Computed values

## monoclinic hafnium(IV) oxide, strontium substitutional on hafnium paired with a silicon substitutional on hafnium, -1 charge state, S = 1/2, symmetry close to C1
r2SCAN on HSE06 geometries results
remark: this charge is never the stable one
net spin magnetization summed over all Hf sites: -0.02 electrons
net spin magnetization summed over all O sites: 1.02 electrons
net spin magnetization summed over all Si sites: 0.00 electrons
net spin magnetization summed over all Sr sites: 0.01 electrons